Relaxed structures from a DFT study of CpH adsorbed on Al/Cu-terminated η2-CuAl(001) (axes b < c < a)

They can include metastable forms and reference structures, such as a clean host or a free molecule. Learned potentials proposed many of the starting structures, and made any amorphous part.

A slab (Al60C5Cu55H6), relaxed in rev-vdW-DF2 with the first 80 atoms held:
126
Lattice="11.861 0 0 -5.7262 10.3872 0 0 0 27.5" pbc="T T F"
Al 3.222 1.439 6
Cu 5.719 1.651 6.026
Al -0.295 3.516 6
Cu 2.202 3.728 6.026
Al 8.048 5.594 6
Cu -1.315 5.806 6.026
Al 4.531 7.671 6
Cu 7.028 7.883 6.026
Al 1.013 9.749 6
Cu 3.511 9.961 6.026
Al 8.217 1.863 6.053
Al 4.699 3.94 6.053
Al 1.182 6.018 6.053
Al -2.335 8.095 6.053
Al 6.008 10.173 6.053
Cu 1.074 1.818 7.314
Cu 9.417 3.895 7.314
Cu 5.9 5.973 7.314
Cu 2.382 8.05 7.314
Cu -1.135 10.128 7.314
Cu 10.333 1.429 7.399
Cu 6.815 3.507 7.399
Cu 3.298 5.584 7.399
Cu -0.219 7.662 7.399
Cu -3.737 9.739 7.399
Al 5.745 1.694 8.638
Al 2.228 3.772 8.638
Al -1.29 5.849 8.638
Al 7.054 7.926 8.638
Al 3.536 10.004 8.638
Al 2.954 0.985 8.86
Al -0.563 3.063 8.86
Al 7.78 5.14 8.86
Al 4.263 7.217 8.86
Al 0.745 9.295 8.86
Al 0.163 0.276 9.083
Al 8.507 2.353 9.083
Al 4.989 4.431 9.083
Al 1.472 6.508 9.083
Al -2.046 8.586 9.083
Cu 7.436 0.541 10.321
Cu 3.919 2.618 10.321
Cu 0.401 4.696 10.321
Cu -3.116 6.773 10.321
Cu 5.227 8.851 10.321
Cu 4.834 0.152 10.406
Cu 1.317 2.229 10.406
Cu -2.201 4.307 10.406
Cu 6.143 6.384 10.406
Cu 2.625 8.462 10.406
Al 9.552 0.107 11.668
Cu 0.189 0.319 11.694
Al 2.686 0.531 11.72
Al 6.035 2.185 11.668
Cu 8.532 2.397 11.694
Al -0.832 2.608 11.72
Al 2.517 4.262 11.668
Cu 5.015 4.474 11.694
Al 7.512 4.686 11.72
Al -1 6.34 11.668
Cu 1.497 6.551 11.694
Al 3.995 6.763 11.72
Al -4.518 8.417 11.668
Cu -2.02 8.629 11.694
Al 0.477 8.841 11.72
Cu 7.404 0.486 12.982
Cu 3.886 2.564 12.982
Cu 0.369 4.641 12.982
Cu -3.148 6.718 12.982
Cu 5.195 8.796 12.982
Cu 4.802 0.097 13.067
Cu 1.284 2.175 13.067
Cu -2.233 4.252 13.067
Cu 6.111 6.33 13.067
Cu 2.593 8.407 13.067
Al 0.214 0.362 14.305
Al 8.557 2.44 14.305
Al 5.04 4.517 14.305
Al 1.523 6.595 14.305
Al -1.995 8.672 14.305
Al 5.781 1.754 14.527
Al 2.262 3.85 14.533
Al 3.588 10.072 14.533
Al -1.255 5.861 14.598
Al 7.048 7.963 14.598
Al 2.984 1.033 14.736
Al 7.782 5.142 14.654
Al 0.772 9.344 14.736
Al -0.498 3.091 14.756
Al 4.256 7.288 14.756
Cu -2.872 7.188 16.043
Cu -0.309 7.545 16.042
Cu -3.796 9.605 16.042
Cu 10.252 1.303 16.069
Cu 6.723 3.351 16.052
Cu 3.226 5.453 16.069
Cu 7.702 0.984 16.177
Cu 4.178 3.065 16.178
Cu 0.637 5.182 16.242
Cu 5.539 9.292 16.242
Al 0.588 1.012 17.106
Al 8.959 3.136 17.091
Al 5.455 5.205 17.091
Cu 7.874 5.3 17.073
Al 1.911 7.236 17.107
Cu 3.04 1.134 17.229
Cu 0.833 9.443 17.229
Al 5.48 1.246 17.267
Cu -0.488 3.275 17.26
Al 1.992 3.4 17.306
Cu 4.411 7.386 17.26
Al -1.703 9.167 17.324
Al 3.324 9.618 17.306
Al -1.502 5.672 17.611
Al 7 7.657 17.61
H 8.005 5.526 19.438
C -1.839 6.505 19.488
C -3.971 7.765 19.488
C -1.611 7.97 19.54
C -2.798 8.671 19.54
H -0.628 8.427 19.676
H -2.873 9.753 19.675
C -3.341 6.396 19.892
H -1.165 5.962 20.171
H 7.088 8.093 20.169
H -3.419 6.264 20.988

A slab (Al60C5Cu55H6), relaxed in rev-vdW-DF2 with the first 80 atoms held:
126
Lattice="11.861 0 0 -5.7262 10.3872 0 0 0 27.5" pbc="T T F"
Al 3.222 1.439 6
Cu 5.719 1.651 6.026
Al -0.295 3.516 6
Cu 2.202 3.728 6.026
Al 8.048 5.594 6
Cu -1.315 5.806 6.026
Al 4.531 7.671 6
Cu 7.028 7.883 6.026
Al 1.013 9.749 6
Cu 3.511 9.961 6.026
Al 8.217 1.863 6.053
Al 4.699 3.94 6.053
Al 1.182 6.018 6.053
Al -2.335 8.095 6.053
Al 6.008 10.173 6.053
Cu 1.074 1.818 7.314
Cu 9.417 3.895 7.314
Cu 5.9 5.973 7.314
Cu 2.382 8.05 7.314
Cu -1.135 10.128 7.314
Cu 10.333 1.429 7.399
Cu 6.815 3.507 7.399
Cu 3.298 5.584 7.399
Cu -0.219 7.662 7.399
Cu -3.737 9.739 7.399
Al 5.745 1.694 8.638
Al 2.228 3.772 8.638
Al -1.29 5.849 8.638
Al 7.054 7.926 8.638
Al 3.536 10.004 8.638
Al 2.954 0.985 8.86
Al -0.563 3.063 8.86
Al 7.78 5.14 8.86
Al 4.263 7.217 8.86
Al 0.745 9.295 8.86
Al 0.163 0.276 9.083
Al 8.507 2.353 9.083
Al 4.989 4.431 9.083
Al 1.472 6.508 9.083
Al -2.046 8.586 9.083
Cu 7.436 0.541 10.321
Cu 3.919 2.618 10.321
Cu 0.401 4.696 10.321
Cu -3.116 6.773 10.321
Cu 5.227 8.851 10.321
Cu 4.834 0.152 10.406
Cu 1.317 2.229 10.406
Cu -2.201 4.307 10.406
Cu 6.143 6.384 10.406
Cu 2.625 8.462 10.406
Al 9.552 0.107 11.668
Cu 0.189 0.319 11.694
Al 2.686 0.531 11.72
Al 6.035 2.185 11.668
Cu 8.532 2.397 11.694
Al -0.832 2.608 11.72
Al 2.517 4.262 11.668
Cu 5.015 4.474 11.694
Al 7.512 4.686 11.72
Al -1 6.34 11.668
Cu 1.497 6.551 11.694
Al 3.995 6.763 11.72
Al -4.518 8.417 11.668
Cu -2.02 8.629 11.694
Al 0.477 8.841 11.72
Cu 7.404 0.486 12.982
Cu 3.886 2.564 12.982
Cu 0.369 4.641 12.982
Cu -3.148 6.718 12.982
Cu 5.195 8.796 12.982
Cu 4.802 0.097 13.067
Cu 1.284 2.175 13.067
Cu -2.233 4.252 13.067
Cu 6.111 6.33 13.067
Cu 2.593 8.407 13.067
Al 0.214 0.362 14.305
Al 8.557 2.44 14.305
Al 5.04 4.517 14.305
Al 1.523 6.595 14.305
Al -1.995 8.672 14.305
Al 5.782 1.757 14.522
Al 2.263 3.844 14.531
Al 7.083 7.998 14.535
Al 3.577 10.071 14.528
Al -1.248 5.871 14.591
Al 2.981 1.021 14.741
Al -0.509 3.09 14.745
Al 7.774 5.172 14.692
Al 0.767 9.333 14.733
Al 4.287 7.276 14.757
Cu 10.253 1.292 16.066
Cu 6.723 3.351 16.056
Cu 3.218 5.454 16.059
Cu -2.854 7.171 16.066
Cu -0.337 7.554 16.069
Cu -3.781 9.579 16.081
Cu 7.699 0.988 16.171
Cu 4.17 3.051 16.165
Cu 0.638 5.164 16.215
Cu 5.507 9.28 16.185
Al 0.587 0.984 17.111
Al 8.957 3.125 17.101
Al 5.418 5.156 17.107
Cu 7.856 5.289 17.139
Al 1.885 7.224 17.11
Cu 3.03 1.128 17.23
Al 5.46 1.213 17.241
Cu -0.475 3.241 17.237
Cu 0.836 9.441 17.21
Al 1.993 3.396 17.305
Cu 4.387 7.375 17.268
Al 3.311 9.615 17.295
Al 6.923 7.574 17.379
Al -1.74 9.124 17.548
Al -1.488 5.61 17.61
H 0.061 7.655 19.386
C -1.962 8.59 19.529
C -1.623 6.207 19.607
C -3.239 7.889 19.795
C -3.039 6.535 19.853
C -0.902 7.532 19.913
H 8.039 5.792 20.021
H -4.19 8.394 19.987
H -1.244 5.326 20.148
H -1.854 9.551 20.057
H -0.685 7.596 20.998

A slab (Al60C5Cu55H6), relaxed in rev-vdW-DF2 with the first 80 atoms held:
126
Lattice="11.861 0 0 -5.7262 10.3872 0 0 0 27.5" pbc="T T F"
Al 3.222 1.439 6
Cu 5.719 1.651 6.026
Al -0.295 3.516 6
Cu 2.202 3.728 6.026
Al 8.048 5.594 6
Cu -1.315 5.806 6.026
Al 4.531 7.671 6
Cu 7.028 7.883 6.026
Al 1.013 9.749 6
Cu 3.511 9.961 6.026
Al 8.217 1.863 6.053
Al 4.699 3.94 6.053
Al 1.182 6.018 6.053
Al -2.335 8.095 6.053
Al 6.008 10.173 6.053
Cu 1.074 1.818 7.314
Cu 9.417 3.895 7.314
Cu 5.9 5.973 7.314
Cu 2.382 8.05 7.314
Cu -1.135 10.128 7.314
Cu 10.333 1.429 7.399
Cu 6.815 3.507 7.399
Cu 3.298 5.584 7.399
Cu -0.219 7.662 7.399
Cu -3.737 9.739 7.399
Al 5.745 1.694 8.638
Al 2.228 3.772 8.638
Al -1.29 5.849 8.638
Al 7.054 7.926 8.638
Al 3.536 10.004 8.638
Al 2.954 0.985 8.86
Al -0.563 3.063 8.86
Al 7.78 5.14 8.86
Al 4.263 7.217 8.86
Al 0.745 9.295 8.86
Al 0.163 0.276 9.083
Al 8.507 2.353 9.083
Al 4.989 4.431 9.083
Al 1.472 6.508 9.083
Al -2.046 8.586 9.083
Cu 7.436 0.541 10.321
Cu 3.919 2.618 10.321
Cu 0.401 4.696 10.321
Cu -3.116 6.773 10.321
Cu 5.227 8.851 10.321
Cu 4.834 0.152 10.406
Cu 1.317 2.229 10.406
Cu -2.201 4.307 10.406
Cu 6.143 6.384 10.406
Cu 2.625 8.462 10.406
Al 9.552 0.107 11.668
Cu 0.189 0.319 11.694
Al 2.686 0.531 11.72
Al 6.035 2.185 11.668
Cu 8.532 2.397 11.694
Al -0.832 2.608 11.72
Al 2.517 4.262 11.668
Cu 5.015 4.474 11.694
Al 7.512 4.686 11.72
Al -1 6.34 11.668
Cu 1.497 6.551 11.694
Al 3.995 6.763 11.72
Al -4.518 8.417 11.668
Cu -2.02 8.629 11.694
Al 0.477 8.841 11.72
Cu 7.404 0.486 12.982
Cu 3.886 2.564 12.982
Cu 0.369 4.641 12.982
Cu -3.148 6.718 12.982
Cu 5.195 8.796 12.982
Cu 4.802 0.097 13.067
Cu 1.284 2.175 13.067
Cu -2.233 4.252 13.067
Cu 6.111 6.33 13.067
Cu 2.593 8.407 13.067
Al 0.214 0.362 14.305
Al 8.557 2.44 14.305
Al 5.04 4.517 14.305
Al 1.523 6.595 14.305
Al -1.995 8.672 14.305
Al 5.785 1.771 14.528
Al 7.102 7.999 14.528
Al 3.575 10.069 14.532
Al 2.27 3.799 14.576
Al -1.287 5.9 14.576
Al 3.019 1.016 14.745
Al 7.776 5.212 14.745
Al 4.295 7.273 14.748
Al 0.778 9.349 14.748
Al -0.539 3.104 14.779
Cu 10.246 1.282 16.062
Cu 6.735 3.384 16.059
Cu 0.634 5.09 16.076
Cu 3.222 5.46 16.052
Cu -0.292 7.535 16.052
Cu -3.806 9.609 16.059
Cu 7.695 0.999 16.18
Cu 4.174 3.097 16.207
Cu -2.82 7.228 16.207
Cu 5.503 9.299 16.179
Al 0.644 1.071 17.035
Al 8.97 3.159 17.034
Al 5.439 5.17 17.113
Al 1.896 7.228 17.092
Al -1.615 9.337 17.113
Cu 3.045 1.2 17.243
Cu 7.925 5.324 17.243
Al 5.515 1.339 17.312
Cu -0.484 3.197 17.31
Cu 4.369 7.386 17.251
Al 6.853 7.554 17.312
Cu 0.841 9.47 17.251
Al 3.315 9.63 17.305
Al 2.081 3.59 17.573
Al -1.378 5.634 17.574
H 1.363 6.324 18.948
C 1.532 4.158 19.476
C -0.615 5.426 19.476
C 0.917 5.569 19.65
C 0.352 3.262 19.665
C -0.83 3.961 19.665
H 0.432 2.195 19.876
H -1.804 3.515 19.876
H 2.355 3.95 20.177
H -1.195 6.046 20.177
H 1.158 5.977 20.647

A slab (Al60C5Cu55H6), relaxed in rev-vdW-DF2 with the first 80 atoms held:
126
Lattice="11.861 0 0 -5.7262 10.3872 0 0 0 27.5" pbc="T T F"
Al 3.222 1.439 6
Cu 5.719 1.651 6.026
Al -0.295 3.516 6
Cu 2.202 3.728 6.026
Al 8.048 5.594 6
Cu -1.315 5.806 6.026
Al 4.531 7.671 6
Cu 7.028 7.883 6.026
Al 1.013 9.749 6
Cu 3.511 9.961 6.026
Al 8.217 1.863 6.053
Al 4.699 3.94 6.053
Al 1.182 6.018 6.053
Al -2.335 8.095 6.053
Al 6.008 10.173 6.053
Cu 1.074 1.818 7.314
Cu 9.417 3.895 7.314
Cu 5.9 5.973 7.314
Cu 2.382 8.05 7.314
Cu -1.135 10.128 7.314
Cu 10.333 1.429 7.399
Cu 6.815 3.507 7.399
Cu 3.298 5.584 7.399
Cu -0.219 7.662 7.399
Cu -3.737 9.739 7.399
Al 5.745 1.694 8.638
Al 2.228 3.772 8.638
Al -1.29 5.849 8.638
Al 7.054 7.926 8.638
Al 3.536 10.004 8.638
Al 2.954 0.985 8.86
Al -0.563 3.063 8.86
Al 7.78 5.14 8.86
Al 4.263 7.217 8.86
Al 0.745 9.295 8.86
Al 0.163 0.276 9.083
Al 8.507 2.353 9.083
Al 4.989 4.431 9.083
Al 1.472 6.508 9.083
Al -2.046 8.586 9.083
Cu 7.436 0.541 10.321
Cu 3.919 2.618 10.321
Cu 0.401 4.696 10.321
Cu -3.116 6.773 10.321
Cu 5.227 8.851 10.321
Cu 4.834 0.152 10.406
Cu 1.317 2.229 10.406
Cu -2.201 4.307 10.406
Cu 6.143 6.384 10.406
Cu 2.625 8.462 10.406
Al 9.552 0.107 11.668
Cu 0.189 0.319 11.694
Al 2.686 0.531 11.72
Al 6.035 2.185 11.668
Cu 8.532 2.397 11.694
Al -0.832 2.608 11.72
Al 2.517 4.262 11.668
Cu 5.015 4.474 11.694
Al 7.512 4.686 11.72
Al -1 6.34 11.668
Cu 1.497 6.551 11.694
Al 3.995 6.763 11.72
Al -4.518 8.417 11.668
Cu -2.02 8.629 11.694
Al 0.477 8.841 11.72
Cu 7.404 0.486 12.982
Cu 3.886 2.564 12.982
Cu 0.369 4.641 12.982
Cu -3.148 6.718 12.982
Cu 5.195 8.796 12.982
Cu 4.802 0.097 13.067
Cu 1.284 2.175 13.067
Cu -2.233 4.252 13.067
Cu 6.111 6.33 13.067
Cu 2.593 8.407 13.067
Al 0.214 0.362 14.305
Al 8.557 2.44 14.305
Al 5.04 4.517 14.305
Al 1.523 6.595 14.305
Al -1.995 8.672 14.305
Al 5.78 1.777 14.514
Al 2.263 3.842 14.531
Al -1.25 5.921 14.522
Al 7.093 7.993 14.524
Al 3.561 10.014 14.595
Al -0.537 3.121 14.745
Al 4.318 7.237 14.743
Al 0.733 9.34 14.725
Al 2.979 1.034 14.751
Al 7.809 5.178 14.756
Cu 10.238 1.32 16.008
Cu 7.68 0.93 16.053
Cu 6.764 3.342 16.084
Cu 3.211 5.453 16.073
Cu -0.3 7.511 16.071
Cu -3.818 9.595 16.061
Cu 4.174 3.049 16.162
Cu 0.658 5.141 16.189
Cu -2.864 7.188 16.169
Cu 5.461 9.29 16.155
Al 0.548 0.953 17.137
Al 5.408 5.135 17.11
Al 1.931 7.295 17.118
Al -1.62 9.292 17.113
Cu -0.477 3.183 17.241
Al -1.587 5.342 17.232
Cu 4.354 7.406 17.243
Cu 0.842 9.462 17.212
Cu 3.042 1.132 17.254
Al 5.545 1.312 17.283
Al 1.99 3.37 17.29
Cu 7.86 5.243 17.259
Al 6.82 7.537 17.297
Al 8.808 2.802 17.543
Al 3.377 9.818 17.615
H 11.587 0.206 19.067
C 9.369 0.415 19.374
C 8.865 1.895 19.388
H 7.865 2.004 19.842
C 10.835 0.471 19.872
C 9.932 2.63 20.111
H 3.047 10.223 20.102
C -0.828 1.884 20.338
H -2.02 3.685 20.385
H 5.327 10.105 20.65
H 0.094 2.242 20.8
